[r2SCAN (VASP)] Ag (Fm-3m), interstitial He atom at an intrinsic stacking fault (ISF) on (111): net atomic charge of He from Bader analysis, lowest-energy site in the fault = -0.1 e, minimum He–Ag separation for the most stable site within the fault = 2.275 Å, Bader charge of He far from the fault = -0.1 e, minimum He–Ag distance far from the fault plane = 2.273 Å, relaxation volume at a bulk-like site far from the fault plane = 14.0 Å³
[r²SCAN] Ta (P42/mnm), He(i) center, most stable site, He next to 4 Ta: net Bader charge of helium = -0.20 e, Bader atomic volume of helium = 4.2 Å³